DFT results

compound & space group & system & method & result \\
\hline
C & R-3m, no. 166 & sheet, number of layers: 5 & rev-vdW-DF2 & average nearest-neighbor distance ⟨d_NN⟩ 1.423 Å; thickness excluding van der Waals radii 13.66 Å; mean spacing of neighbouring layers 3.414 Å \\
LaTiGe2 & Cmcm & (001) surface, 4.1 Å film & DFT-PBEsol & average nearest-neighbor distance ⟨d_NN⟩ 2.677 Å; film thickness measured between the outermost atomic centers 2.298 Å; shortest nearest-neighbor distance 2.537 Å \\
Au₃Ag(010) & C2/m, no. 12 & d_slab = 5.7 Å & DFT-PBEsol & average nearest-neighbor distance ⟨d_NN⟩ 2.756 Å; film thickness measured between the outermost atomic centers 4.173 Å; shortest nearest-neighbor distance 2.740 Å \\
Mg₂CdZnO₄(11-20) & P3m1, no. 156 & d_slab = 8.3 Å & DFT-PBEsol & average nearest-neighbor distance ⟨d_NN⟩ 1.956 Å; film thickness measured between the outermost atomic centers 7.288 Å; shortest nearest-neighbor distance 1.851 Å \\
Pt₂GeSi(100) & Pmn2₁, no. 31 & d_slab = 3.6 Å & DFT-PBEsol & average nearest-neighbor distance ⟨d_NN⟩ 2.438 Å; film thickness measured between the outermost atomic centers 2.986 Å; shortest nearest-neighbor distance 2.401 Å \\
Li6SbAs & R-3m & (10-10) surface, 6.5 Å film & DFT-PBEsol & average nearest-neighbor distance ⟨d_NN⟩ 2.520 Å; film thickness measured between the outermost atomic centers 5.974 Å; shortest nearest-neighbor distance 2.369 Å \\
β-NaFeO2-type LiInSe₂(010) & - & d_slab = 17.1 Å & DFT-PBE & average nearest-neighbor distance ⟨d_NN⟩ 2.561 Å; film thickness measured between the outermost atomic centers 15.45 Å; shortest nearest-neighbor distance 2.467 Å \\
hexagonal Y₂O₃(0001) & P-3m1, no. 164 & d_slab = 17.4 Å & DFT (r2SCAN) & average nearest-neighbor distance ⟨d_NN⟩ 2.272 Å; film thickness measured between the outermost atomic centers 15.89 Å; shortest nearest-neighbor distance 2.197 Å \\
Mg₂Zn₂STe₃(010) & Cm, no. 8 & d_slab = 8.5 Å & DFT-PBEsol & average nearest-neighbor distance ⟨d_NN⟩ 2.479 Å; film thickness measured between the outermost atomic centers 7.347 Å; shortest nearest-neighbor distance 2.285 Å \\
CaSc₂ZrO₆(010) & P2₁/c, no. 14 & d_slab = 10.3 Å & DFT-PBEsol & average nearest-neighbor distance ⟨d_NN⟩ 2.025 Å; film thickness measured between the outermost atomic centers 10.02 Å; shortest nearest-neighbor distance 1.904 Å \\
In₂PSb(11-20) & R3m, no. 160 & d_slab = 8.9 Å & DFT-PBE & average nearest-neighbor distance ⟨d_NN⟩ 2.640 Å; film thickness measured between the outermost atomic centers 7.782 Å; shortest nearest-neighbor distance 2.556 Å \\
IrO₂(110) & P4₂/mnm, no. 136 & d_slab = 12.8 Å & DFT-PBE & average nearest-neighbor distance ⟨d_NN⟩ 1.971 Å; film thickness measured between the outermost atomic centers 12.06 Å; shortest nearest-neighbor distance 1.946 Å \\
PdNiGe & Pmn21 & (100) surface, 3.9 Å film & DFT-PBEsol & average nearest-neighbor distance ⟨d_NN⟩ 2.419 Å; film thickness measured between the outermost atomic centers 2.686 Å; shortest nearest-neighbor distance 2.350 Å \\
Rh₃Te₂(100) & Cmcm, no. 63 & d_slab = 7.4 Å & DFT-PBEsol & average nearest-neighbor distance ⟨d_NN⟩ 2.550 Å; film thickness measured between the outermost atomic centers 6.206 Å; shortest nearest-neighbor distance 2.520 Å \\
Hf3ZrSe7Te & Cm & sheet, 1 layer & PBE+D3(BJ) & average nearest-neighbor distance ⟨d_NN⟩ 2.685 Å; thickness excluding van der Waals radii 3.513 Å; lattice parameter a 3.746 Å; lattice parameter b 13.02 Å \\
Ir3Pt & Pmmn & (010) surface, 3.8 Å film & DFT-PBEsol & average nearest-neighbor distance ⟨d_NN⟩ 2.593 Å; film thickness measured between the outermost atomic centers 2.275 Å; shortest nearest-neighbor distance 2.565 Å \\
ScGaO3 & Pnma & (001) surface, 7.5 Å film & DFT (r2SCAN) & average nearest-neighbor distance ⟨d_NN⟩ 1.965 Å; film thickness measured between the outermost atomic centers 6.687 Å; shortest nearest-neighbor distance 1.889 Å \\
RuCo₂(0001) & P-3m1, no. 164 & d_slab = 6.2 Å & DFT-PBE & average nearest-neighbor distance ⟨d_NN⟩ 2.542 Å; film thickness measured between the outermost atomic centers 4.111 Å; shortest nearest-neighbor distance 2.542 Å \\
InGa₂Sb₃(100) & I-4m2, no. 119 & d_slab = 4.4 Å & DFT (r2SCAN) & average nearest-neighbor distance ⟨d_NN⟩ 2.648 Å; film thickness measured between the outermost atomic centers 3.624 Å; shortest nearest-neighbor distance 2.608 Å \\
Te-I(0001) & - & d_slab = 9.9 Å & DFT-PBE & average nearest-neighbor distance ⟨d_NN⟩ 2.806 Å; film thickness measured between the outermost atomic centers 7.143 Å; shortest nearest-neighbor distance 2.723 Å \\
ZrAs2 & Pnma & (001) surface, 18.0 Å film & DFT-PBEsol & average nearest-neighbor distance ⟨d_NN⟩ 2.668 Å; film thickness measured between the outermost atomic centers 16.67 Å; shortest nearest-neighbor distance 2.579 Å \\
TiCrO₄(010) & Cmmm, no. 65 & d_slab = 9.7 Å & DFT-PBE & average nearest-neighbor distance ⟨d_NN⟩ 1.889 Å; film thickness measured between the outermost atomic centers 8.855 Å; shortest nearest-neighbor distance 1.800 Å \\
HfTiSi₂(100) & Pmn2₁, no. 31 & d_slab = 3.7 Å & DFT-PBEsol & average nearest-neighbor distance ⟨d_NN⟩ 2.510 Å; film thickness measured between the outermost atomic centers 2.135 Å; shortest nearest-neighbor distance 2.413 Å \\
Co₂InSb(100) & C2/m, no. 12 & d_slab = 6.0 Å & DFT-PBEsol & average nearest-neighbor distance ⟨d_NN⟩ 2.488 Å; film thickness measured between the outermost atomic centers 4.379 Å; shortest nearest-neighbor distance 2.447 Å \\
In2GaNSb2 & I-4m2 & (100) surface, 6.1 Å film & DFT-PBEsol & average nearest-neighbor distance ⟨d_NN⟩ 2.412 Å; shortest nearest-neighbor distance 2.125 Å \\
PdPtTe₂(11-20) & R3m, no. 160 & d_slab = 8.0 Å & DFT-PBEsol & average nearest-neighbor distance ⟨d_NN⟩ 2.604 Å; film thickness measured between the outermost atomic centers 6.283 Å; shortest nearest-neighbor distance 2.593 Å \\
SiC(10-10) & P6₃/mmc, no. 194 & d_slab = 9.9 Å & DFT-PBEsol & average nearest-neighbor distance ⟨d_NN⟩ 1.994 Å; film thickness measured between the outermost atomic centers 8.862 Å; shortest nearest-neighbor distance 1.959 Å \\
rock-salt ZrN(001) & - & d_slab = 9.1 Å & DFT-PBEsol & average nearest-neighbor distance ⟨d_NN⟩ 2.196 Å; film thickness measured between the outermost atomic centers 6.881 Å; shortest nearest-neighbor distance 2.117 Å \\
NiAl & - & (110) film, about 14 Å thick, with Ti for the outermost Al & DFT-PBE & average nearest-neighbor distance ⟨d_NN⟩ 2.486 Å; thickness excluding van der Waals radii 12.66 Å; distance from a substituent to the closest unsubstituted atom of the slab 2.522 Å \\
delta′-Ti₂N(110) & I4₁/amd, no. 141 & d_slab = 10.2 Å & DFT-PBEsol & average nearest-neighbor distance ⟨d_NN⟩ 1.997 Å; film thickness measured between the outermost atomic centers 8.601 Å; shortest nearest-neighbor distance 1.915 Å \\
TiTaSi₂(11-20) & P-6m2, no. 187 & d_slab = 8.7 Å & DFT-PBEsol & average nearest-neighbor distance ⟨d_NN⟩ 2.561 Å; film thickness measured between the outermost atomic centers 7.140 Å; shortest nearest-neighbor distance 2.524 Å \\
SrLaI₄ & - & (001) film, ~9 Å thick, outermost I replaced by P & DFT-PBE & average nearest-neighbor distance ⟨d_NN⟩ 3.077 Å; thickness excluding van der Waals radii 7.974 Å; distance from a substituent to the closest unsubstituted atom of the slab 2.539 Å \\